With TASK on r²SCAN geometries, we obtain for β-Ga2O3 (C2/m) with Ti on 8.33% of the Ga sites (3.2×10²¹ cm⁻³) (periodic array of neutral dopants, site beside 6 O, at the undoped r2SCAN lattice, no spin-orbit coupling) (remark: not checked against measurements) a mean energy of the second-lowest majority-spin Ti d level in the conduction band (above the valence band edge) of 7.10 eV, a bottom of the second-lowest majority-spin Ti d level in the conduction band (above the valence band edge) of 6.16 eV, a top of the second-lowest majority-spin Ti d level in the conduction band (above the valence band edge) of 7.87 eV, a filling of the second-lowest majority-spin Ti d level in the conduction band of 0.0 % and a share on Ti of the second-lowest majority-spin Ti d level in the conduction band of 55 %.
Calculations on hexagonal ZnO (P63mc) with Ti substituting for 2.78% of the Zn atoms (1.2×10²¹ cm⁻³) (periodic array of neutral dopants, at the undoped r2SCAN lattice, no spin-orbit coupling) with TASK on r²SCAN geometries (remark: not checked against measurements; dopant states pin the Fermi level, so the carrier count is an estimate) yield a mean energy of the second-lowest majority-spin Ti d level in the conduction band (above the valence band edge) of 4.86 eV, a bottom of the second-lowest majority-spin Ti d level in the conduction band (above the valence band edge) of 4.57 eV, a top of the second-lowest majority-spin Ti d level in the conduction band (above the valence band edge) of 5.31 eV, a filling of the second-lowest majority-spin Ti d level in the conduction band of 0.0 % and a share on Ti of the second-lowest majority-spin Ti d level in the conduction band of 60 %.